Simulation summary

compound & space group & theory & result \\
\hline
K2LiInP2 & Ibam & r2SCAN+rVV10 shifted to the HSE06 gap & long-wavelength limit of the optical refractive index n$_∞$ 2.56; ε$_∞$ 6.54; n at 589 nm 2.93; double refraction at long wavelengths 0.147; birefringence Δn at 589 nm 0.231; direct-transition absorption onset at α = 1 × 10⁴ cm⁻¹ 2.24 eV \\
BaBiBS4 & C2/m & r2SCAN shifted to the HSE06 gap & long-wavelength limit of the optical refractive index n$_∞$ 2.46; ε$_∞$ 6.07; n at 589 nm 2.66; double refraction at long wavelengths 0.401; birefringence Δn at 589 nm 0.573; Abbe number 8.9 \\
C16H20CuN4O6 & P-1 & r2SCAN+rVV10 shifted to the HSE06 gap & long-wavelength limit of the optical refractive index n$_∞$ 1.72; ε$_∞$ 2.96; n at 589 nm 1.76; double refraction at long wavelengths 0.301; birefringence Δn at 589 nm 0.342; Abbe number 27 \\
LaU2O7 & P21/m & r2SCAN+U shifted to the HSE06 gap & long-wavelength limit of the optical refractive index n$_∞$ 2.42; ε$_∞$ 5.84; n at 589 nm 2.63; double refraction at long wavelengths 0.116; birefringence Δn at 589 nm 0.259; direct-transition absorption onset at α = 1 × 10⁴ cm⁻¹ 2.33 eV \\
monoclinic KAg$_2$PSe$_3$S & Cm, No. 8 & r2SCAN+rVV10 shifted to the HSE06 gap & long-wavelength limit of the optical refractive index n$_∞$ 2.49; ε$_∞$ 6.19; n at 589 nm 2.70; double refraction at long wavelengths 0.208; birefringence Δn at 589 nm 0.254; direct-transition absorption onset at α = 1 × 10⁴ cm⁻¹ 2.66 eV \\
monoclinic LiBaVF$_6$ & C2, No. 5 & r2SCAN+U shifted to the HSE06 gap & long-wavelength limit of the optical refractive index n$_∞$ 1.47; ε$_∞$ 2.16; n at 589 nm 1.48; double refraction at long wavelengths 0.014; birefringence Δn at 589 nm 0.015; Abbe number 78 \\
C2H10MoN2O10S2 & C2/c & r2SCAN+U+rVV10 shifted to the HSE06 gap & long-wavelength limit of the optical refractive index n$_∞$ 1.75; ε$_∞$ 3.06; n at 589 nm 1.78; double refraction at long wavelengths 0.094; birefringence Δn at 589 nm 0.104; Abbe number 36 \\
trigonal SrRhPuO$_6$ & P$\bar{3}$1c, No. 163 & r2SCAN shifted to the HSE06 gap & long-wavelength limit of the optical refractive index n$_∞$ 2.53; ε$_∞$ 6.39; n at 589 nm 2.71; double refraction at long wavelengths 0.541; birefringence Δn at 589 nm 0.609; direct-transition absorption onset at α = 1 × 10⁴ cm⁻¹ 1.91 eV \\